First-principles data

Within r²SCAN with HSE06 band edges, LaNi3/InP(001) (remark: this method failed its lab check) is found to have a Schottky barrier to the conduction band of -0.17 eV and a Schottky barrier to the valence band of 1.51 eV.